## rock-salt LuTe [#225], r2SCAN lattice parameters and atomic positions
HSE06 + Boltzmann transport with a constant mean free path results
remark: the same calculation in r2SCAN missed its lab check; without dispersion, so weakly bound layers or chains may lie too far apart; the lattice has imaginary phonons at 295 K in one or more functionals
ordinary weak-field Hall coefficient at 295 K (negative if electron-like): -2.61 ×10⁻¹⁰ m³/C